Calculations on neodymium scandium oxide in Pnma with r2SCAN yield an ε(0) of 23.8. Measurements on it find a static permittivity of 27 (polycrystal, 298 K).